DFT results

BaGa₂Pd₃ (P6/mmm) by r2SCAN → states at the Fermi level 0.22 per eV per atom
NdAuSn (P63/mmc) by r2SCAN → interband ε2 (3 eV) 12, interband ε2 (5 eV) 9.3
Ca2Ag2Si (Immm) by r2SCAN → width of hyperbolic range 0.00 eV, mean interband ε2 from 800 to 2500 nm 23
Al₂LaY (Imm2) by r2SCAN → colour CIELAB (L*) 81, colour CIELAB (a*) 1, colour CIELAB (b*) -1, colour CIELAB (C*) 1